Computed values

Within PET-OMat-S (machine-learned potential), Pd5Cu2 intermetallic (C2/m) (+1.8% [100]/[010] shear strain) is found to have a strain energy of 1.120 meV/atom and a shear stress of 1.366 GPa.